[r2SCAN meta-GGA] MnCo10B3 (space group Fm-3m), interstitial Br: Br binding energy (one added atom) = -2.91 eV, change in cell volume induced by one extra bromine atom = 12.3 Å³, ΔM_tot of the cell on adding one Br atom = -0.25 μB
[r2SCAN meta-GGA] Al4Hf2C5 (space group #166), Br_i defect (remark: with one C atom pushed out of its site, with the framework broken): Br binding energy (one added atom) = -4.96 eV
[r2SCAN meta-GGA] YGdO2 (space group #194), Br_i defect (remark: with one O atom pushed out of its site, with the framework broken): Br binding energy (one added atom) = 0.71 eV
[r2SCAN meta-GGA] TaHf2C2 (space group #15), Br_i defect: Br binding energy (one added atom) = -1.63 eV, change in cell volume induced by one extra bromine atom = 16.8 Å³, ΔM_tot of the cell on adding one Br atom = 0.00 μB